Formula; Space group; Method; Excess enthalpy over a mechanical mixture of P3̄m1 Cs₂SO₃ and P3̄m1 Cs₂SeO₃ [meV per atom]
Cs₄SeSO₆; P3m1; PBEsol; 0.963